Calculated properties

## Na₂ThP₂ in P3̄m1, (112̄0)-oriented surface, 10.9 Å film
r2SCAN results
surface formation energy: 0.91 J m⁻²

## Ca2AgN in Cmcm, (001) surface, 4.9 Å film
HSE06 results
remark: doubtful: it includes the strain energy of another functional's geometry
surface formation energy: 0.56 J m⁻²

## MgSc₄Ag in P4/mmm, (110)-oriented surface, 9.2 Å film
PET-OMat-S (machine-learned potential) results
surface formation energy: 0.96 J m⁻²

## D024 ZrPt3 in P63/mmc, (0001) surface, 11.5 Å film
HSE06 results
remark: doubtful: it includes the strain energy of another functional's geometry
surface formation energy: 2.06 J m⁻²

## La₈AuZn₂ in C2/m, (100)-oriented surface, 9.0 Å film
r2SCAN results
surface formation energy: 0.92 J m⁻²

## LaLuO₃ in P3m1, (112̄0)-oriented surface, 3.7 Å film
AM05 results
remark: doubtful: it includes the strain energy of another functional's geometry
surface formation energy: 1.02 J m⁻²

## ordered W₀.₅Mo₀.₅Al in P4mm, (110)-oriented surface, 6.8 Å film
r2SCAN results
surface formation energy: 2.04 J m⁻²

## Sr₂CN₂F₂ in P3̄m1, (112̄0)-oriented surface, 4.0 Å film
PBEsol results
surface formation energy: 0.49 J m⁻²

## RuCuAl3 in I4mm, (110) surface, 8.8 Å film
HSE06 results
remark: doubtful: it includes the strain energy of another functional's geometry
surface formation energy: 1.34 J m⁻²

## Ti₂NbRh₃ in P4/mmm, (110)-oriented surface, 8.2 Å film
HSE06 results
remark: doubtful: it includes the strain energy of another functional's geometry
surface formation energy: 2.10 J m⁻²

## Ti₃Cu₄Ge₂ in P6̄2m, (101̄0)-oriented surface, 15.9 Å film
r2SCAN results
surface formation energy: 2.04 J m⁻²

## CaAuGa in C2/m, (100)-oriented surface, 7.7 Å film
HSE06 results
remark: doubtful: it includes the strain energy of another functional's geometry
surface formation energy: 1.00 J m⁻²

## Pt₂Cu in Cmcm, (100)-oriented surface, 5.6 Å film
r2SCAN+SOC results
remark: doubtful: it includes the strain energy of another functional's geometry
surface formation energy: 2.04 J m⁻²

## CeRu4Sn6 in I-42m, (001) surface, 14.6 Å film
HSE06 results
remark: doubtful: it includes the strain energy of another functional's geometry
surface formation energy: 1.59 J m⁻²

## TlMnCl₃ in Pnma, (001)-oriented surface, 14.4 Å film
PBEsol results
surface formation energy: 0.13 J m⁻²

## ScNb2O6 in P21/c, (001) surface, 5.7 Å film
SevenNet-l3i5 (machine-learned potential) results
surface formation energy: 0.80 J m⁻²

## PtTe in P4₂/mmc, (101)-oriented surface, 13.6 Å film
r2SCAN results
surface formation energy: 0.57 J m⁻²

## Nb₃WMo₆ in P2₁/m, (010)-oriented surface, 4.5 Å film
HSE12s results
remark: doubtful: it includes the strain energy of another functional's geometry
surface formation energy: 3.14 J m⁻²

## RuNi in P3m1, (112̄0)-oriented surface, 6.6 Å film
PET-OMat-S (machine-learned potential) results
surface formation energy: 2.56 J m⁻²

## LaPtGe₂ in Cmcm, (001)-oriented surface, 11.0 Å film
PBEsol results
surface formation energy: 1.10 J m⁻²

## Mg₂YPd₄Al in R3̄m, (112̄0)-oriented surface, 11.3 Å film
PBEsol results
surface formation energy: 1.21 J m⁻²

## SrAu₂Ga₂Sn in P3̄m1, (112̄0)-oriented surface, 6.8 Å film
PET-OMat-S (machine-learned potential) results
surface formation energy: 0.52 J m⁻²

## CuBiO₃ in Pnma, (100)-oriented surface, 6.6 Å film
r2SCAN results
remark: doubtful: it includes the strain energy of another functional's geometry
surface formation energy: 0.43 J m⁻²

## ScPt2Si2 in P4/nmm, (100) surface, 11.6 Å film
MS0 results
remark: doubtful: it includes the strain energy of another functional's geometry
surface formation energy: 1.66 J m⁻²

## Co₅Te₆ in R3̄, (101̄1)-oriented surface, 16.2 Å film
HSE06 results
remark: doubtful: it includes the strain energy of another functional's geometry
surface formation energy: 0.69 J m⁻²

## Y₃Cu₂In₃ in P6̄2m, (101̄0)-oriented surface, 6.5 Å film
r2SCAN results
surface formation energy: 1.42 J m⁻²

## LaNiSi₂ in R3̄m, (112̄0)-oriented surface, 7.8 Å film
LDA results
remark: doubtful: it includes the strain energy of another functional's geometry
surface formation energy: 1.46 J m⁻²

## MgPt2In in I4/mmm, (100) surface, 8.3 Å film
r2SCAN results
surface formation energy: 1.26 J m⁻²

## RbLi₂F₃ in I4/mmm, (100)-oriented surface, 3.9 Å film
r2SCAN+D3(BJ)-ATM results
surface formation energy: 0.56 J m⁻²

## SrSn2As2 in R-3m, (11-20) surface, 8.4 Å film
PBEsol results
surface formation energy: 0.62 J m⁻²

## WRh₃ in Pmmn, (001)-oriented surface, 14.2 Å film
r2SCAN+D3(BJ)+SOC results
remark: doubtful: it includes the strain energy of another functional's geometry
surface formation energy: 3.14 J m⁻²

## Ca₆PdAu₅ in Cmmm, (010)-oriented surface, 7.5 Å film
r2SCAN results
surface formation energy: 0.69 J m⁻²